Simulation summary

Within optB88-vdW, TiRh3 (space group Pm-3m) is found to have a lattice constant a of 3.846 Å. Measurements on it find a = 3.823 Å (AuCu3 type, alloys with 73 to 80 at.% Rh).
β-NaFeO2-type ZnGeN2 (with r2SCAN cell and atomic positions) was studied in r²SCAN with independent particles and HSE06's gap, where absorption reaches 1 per μm, where its theoretical optical gap equals 3.31 eV. Experiment gives it a band gap of 3.4 eV (photoluminescence).